a-In–Ga–Zn–O with cation ratio In:Ga:Zn = 2:1:3, O atom (bonded to 4 In; 2.95 Å from the defect) at an O vacancy (charge 0; the missing O was bonded to 2 In and 2 Zn; nearest metals In at 1.3 Å, Zn at 2.1 Å, In at 2.4 Å, Zn at 3.1 Å and Zn at 3.1 Å) / r2SCAN (remark: such values missed their lab check; a learned potential made the glass) / ¹⁷O C_Q: 3.14 MHz / asymmetry ηQ of the quadrupole coupling tensor: 0.76
amorphous In-Zn-O with In:Zn = 5:1, O atom (bonded to 3 In and 1 Zn; to 2 In and 1 Zn without the defect; 3.17 Å from the defect) at interstitial H (charge -1; as a hydroxyl; nearest metals Zn at 2.4 Å, Zn at 2.4 Å, Zn at 2.5 Å, In at 2.5 Å and In at 3.1 Å) / LAK on r²SCAN geometries (remark: such values missed their lab check; a learned potential made the glass; metals trap two of the electrons, and in HSE06 such forms are almost never as stable as charge +1; includes a lasting rearrangement of the glass) / ¹⁷O C_Q: -1.77 MHz